First-principles data

HgInTeI [P3m1], +1.6% biaxial strain in the (0001) plane by HSE06+D3 -> calculated minimum direct band gap 1.117 eV, directional harmonic mean hole mass ⟨1/m_h*⟩⁻¹ 0.327 m_0, strain energy per atom 2.790 meV/atom, average in-plane stress (σ_xx + σ_yy)/2 (tensile > 0) 0.747 GPa
CsNaOsO4 [I-4] by B1WC -> calculated E_gap 2.34 eV
As₂Br₂SSe [Pm] by PET-OMat-S+D3(BJ) (machine-learned potential) -> G_VRH 7.40 GPa, isotropic Young's modulus in the Voigt–Reuss–Hill (VRH) scheme 19.87 GPa, Poisson's ratio (Voigt–Reuss–Hill average) 0.342
MgZr₂N (magnesium zirconium nitride) [C2/m] by DFT (PBEsol) -> formation energy from the elements -0.99 eV per atom